Calculated properties

Task: estimate the r2SCAN result for Ti2Ir2BiSb (Pm).
Answer: ΔE_hull 40 meV/atom, energy of cohesion 5.49 eV atom⁻¹, calculated density 11.29 g cm⁻³ and ΔHf (incl. SOC) -0.710 eV atom⁻¹